We ran PBEsol on r²SCAN+rVV10 geometries on perovskite BaTiO₃:Pb (2 Pb_Ba per 8 f.u.) (Cm (No. 8), single SQS cell at zero stress, a ≤ b ≤ c in the pseudocubic setting) (remark: not checked against measurements) and found that its mean Born effective charge Z*aa of Pb is 3.44 e, its average Born effective charge of Pb along the b axis is 3.44 e, its avg. Pb Born effective charge (BEC, cc component) is 3.72 e, its mean Born effective charge Z*aa of Ba is 2.84 e, its average Born effective charge of Ba along the b axis is 2.84 e and its avg. Ba Born effective charge (BEC, cc component) is 2.84 e.